Calculated properties

When the recoil ejection of CuI from the surface of copper (111) (clean starting surface, added iodine coverage 6.1 nm⁻²) (kick along the outward normal to the group CuI as a whole with ligands that it shared with its neighbours, which has 9 Cu-Cu and 2 I-Cu bonds to the surface and whose Cu lies 2.22 Å below the highest atom, 0.66 nm² cell at 0 K) is calculated with r²SCAN molecular dynamics (remark: not checked against measurements), the outward translational energy of desorbed CuI (estimated, 5.973 eV recoil) is 0.17 eV, the outward translational energy of desorbed CuI (estimated, 6.237 eV recoil) is 0.63 eV and the outward translational energy of desorbed CuI (estimated, 6.796 eV recoil) is 1.48 eV.